compound	symmetry	case	method	remark	electron work function [eV]
SrLaCo	Cmcm, No. 63	(001) surface, 7.9 Å thick layer	GGA-PBEsol	-	2.41
HfCoSi	Pnma	(010) surface, 7.6 Å film	vdW-DF-C09	-	4.22
Nb$_2$FeGa$_3$	P6$_3$/mmc, No. 194	(10$\bar{1}$0) surface, 8.7 Å thick layer	HSE	doubtful	4.13
TiTaIr2	P4/mmm	(110) surface, 6.1 Å film	DFT-LDA	-	4.78
MgCu5	C2/m	(100) surface, 15.5 Å film	SG4	-	4.31
Co3Pt3Ni2	Immm	(100) surface, 9.1 Å film	HSE	-	4.54
MnCu$_3$Al$_4$	P4/mmm, No. 123	(110) surface, 4.1 Å thick layer	HSE	-	4.27
TiCoNi$_4$Al$_4$	Cm, No. 8	(010) surface, 4.1 Å thick layer	r²SCAN	-	4.77